Simulation summary

Within r2SCAN on r2SCAN+rVV10 geometries, a surface Si atom (bonded to 4 N; 0.5 Å below the adsorbate-free surface's top heavy atom) beside reacted CHF3 (split into CHF (on N) and 2 × F (on Si)) on bare (0001) β-Si3N4 (surface coverage 0.67 nm⁻²) (remark: the surface is metastable, as it has a lower form; other products may be lower; less sure, as electrons probably drifted into a level that the hole pulls down) is found to have a Bader charge on Si in the core-hole state, including the charge of the hole of 2.45 e.
A surface Si atom (bonded to 3 Si, and to O of the adsorbate; 2.1 Å below the adsorbate-free surface's top heavy atom) beside reacted MoO2Cl2 (turned into BrCl2MoO2 (with Br from the slab, on Si)) on Si(100)-(2×1), with one Br on each dimer atom (coverage 0.85 per nm²) was studied in r2SCAN on r2SCAN+rVV10 geometries (remark: other products may be lower), where its Q_Bader of Si (ground state) equals 0.80 e and its Bader charge on Si in the core-hole state, including the charge of the hole equals -0.22 e.